First-principles data

Task: estimate the r2SCAN+rVV10 result for an m-ZrO$_{2}$ ($\bar{1}$11) slab in vacuum (P21/c, 3 cation layers) (4 × (O → 2 F) per face per cell, cell area 44 Å²) (remark: not checked against measurements).
Answer: surface excess stress parallel to the cell edge of length 6.76 Å (positive values indicate tension) -0.16 N/m, surface stress τ transverse to the 6.76 Å unit-cell edge (τ > 0 tensile) -1.15 N/m and magnitude of the surface shear stress along the 6.76 Å cell edge 0.63 N/m